Computed values

Task: estimate the PBEsol result for IrRh2NiAl4 [Pmm2].
Answer: D(E) averaged from about 0.2 eV below to about 0.2 eV above E<sub>F</sub> 0.416 states/eV per atom

Task: estimate the LDA result for Sn [Ia-3, No. 206].
Answer: D(E) averaged from about 0.2 eV below to about 0.2 eV above E<sub>F</sub> 0.364 states/eV per atom

Task: estimate the PBEsol result for Hf3CN2 [P-3m1] (+0.8% biaxial strain in the (0001) plane).
Answer: D(E) averaged from about 0.2 eV below to about 0.2 eV above E<sub>F</sub> 0.274 states/eV per atom

Task: estimate the PBE+D3(BJ) result for Ga<sub>2</sub>Hg<sub>2</sub>SSe<sub>3</sub> [P3m1, No. 156].
Answer: D(E) averaged from about 0.2 eV below to about 0.2 eV above E<sub>F</sub> 0.591 states/eV per atom

Q: What does LAK give for CdIr<sub>4</sub> [R-3m, No. 166] (-0.75% isotropic strain within the (0001) plane)?
A: The D(E) averaged from about 0.2 eV below to about 0.2 eV above E<sub>F</sub> is 0.850 states/eV per atom.

Q: What does PBEsol give for OsTiP [P-62m, No. 189] (-3% isotropic strain within the (10-10) plane) (remark: doubtful: the average over energy may be far from the value at the Fermi level itself, and can even change the other way)?
A: The D(E) averaged from about 0.2 eV below to about 0.2 eV above E<sub>F</sub> is 0.701 states/eV per atom.

Q: What does PW91 give for Cu<sub>3</sub>AsSe<sub>4</sub> [I-42m, No. 121] (+0.75% isotropic strain within the (100) plane)?
A: The D(E) averaged from about 0.2 eV below to about 0.2 eV above E<sub>F</sub> is 0.441 states/eV per atom.

Q: What does PBE give for ZrHf<sub>4</sub>C<sub>5</sub> [R-3m, No. 166] (-1.5% isotropic strain within the (0001) plane)?
A: The D(E) averaged from about 0.2 eV below to about 0.2 eV above E<sub>F</sub> is 0.141 states/eV per atom.

Task: estimate the r²SCAN result for GePbCSn [P3m1, No. 156].
Answer: D(E) averaged from about 0.2 eV below to about 0.2 eV above E<sub>F</sub> 0.540 states/eV per atom and mean Fermi velocity ⟨v<sub>F</sub>⟩ 6.206 10⁵ m/s

Task: estimate the PBEsol result for W<sub>3</sub>Zr<sub>2</sub>N<sub>5</sub> [R-3m, No. 166].
Answer: D(E) averaged from about 0.2 eV below to about 0.2 eV above E<sub>F</sub> 0.497 states/eV per atom

Task: estimate the LDA result for a 2D sheet of WNbTe4.
Answer: D(E) averaged from about 0.2 eV below to about 0.2 eV above E<sub>F</sub> 0.382 states/eV per atom

Q: What does r²SCAN give for VTaN [P3m1, No. 156] (using the TaNbN cell parameters)?
A: The D(E) averaged from about 0.2 eV below to about 0.2 eV above E<sub>F</sub> is 0.531 states/eV per atom and the mean Fermi velocity ⟨v<sub>F</sub>⟩ is 4.226 10⁵ m/s.